Q: What does DFT-LDA give for a neutral missing Te atom (V_{Te}) (4-fold site) in monoclinic digallium pentatelluride (Ga₂Te₅) (C2/m, #12) (tellurium-rich, 35 atoms/cell) (remark: doubtful: it includes the strain energy of another functional's geometry)?
A: The ΔE_f is 1.7 eV.